Simulation summary

Crystal; Space group; Method; Density of states within about 0.4 eV of the Fermi level [states/eV per atom]
Lu2HfC2; Immm; GAM; 0.420